[LAK on r2SCAN geometries] F-43m 3C-SiC with 1.56% Sb occupancy of the Si site (7.6×10²⁰ cm⁻³), periodic array of neutral dopants, at the undoped r2SCAN lattice, no spin-orbit coupling (remark: not checked against measurements): calculated intrinsic band gap of the host material = 2.134 eV